{"formula": "Ta₄CrW₃N₄", "sg": "I4mm", "xc": "r2SCAN", "volume per atom [Å3/atom]": 12.1}